F substituting for O in amorphous Al$_2$O$_3$ sandwiched between Pt(111) electrodes, 2.5 Å from the electrode's outer plane at interface 1, at a site bonded to 2 Al + 1 Pt, 9.9×10¹³ per cm² by DFT-PBEsol (remark: one site in one model) -> number of Bader electrons that the electrode gains from the defect 0.39, Bader charge of the F atom -0.92 e
C occupying a lattice O site in a metal/oxide/metal stack of monoclinic HfO$_2$(010) with W(110) contacts and a surplus of 5.6 O atoms per nm², 1.5 Å from the electrode's outer plane at interface 1, at a site bonded to 2 Hf + 2 W, 9.4×10¹³ per cm² by DFT-r2SCAN (remark: one site in one model) -> number of Bader electrons that the electrode gains from the defect -0.42, length of the C atom's shortest bond, to W 2.03 Å, Bader charge of the C atom -1.64 e
interstitial H in a stack with an a-HfO$_2$ dielectric and Pt(111) top and bottom electrodes, 1.9 Å from the electrode's outer plane at interface 1, 9.9×10¹³ per cm² by DFT-PBEsol (remark: one site in one model) -> number of Bader electrons that the electrode gains from the defect 0.41, Bader charge of the H atom 0.56 e
Si in place of Hf in the a-HfO$_2$ stack between Ti$_3$AlC(001) electrodes, 3.2 Å from the electrode's outer plane at interface 1, in the amorphous HfO2, at a site bonded to 1 Al + 5 O, 7.2×10¹³ per cm² by DFT-PBEsol (remark: one site in one model) -> number of Bader electrons that the electrode gains from the defect -0.15, Bader charge of the Si atom 3.21 e